Computed values

Compound & Symmetry & Theory & Total magnetic moment per atom [μ_B/atom] \\
\hline
RbTl2BO3 & P213 & r2SCAN+rVV10 & 0.00 \\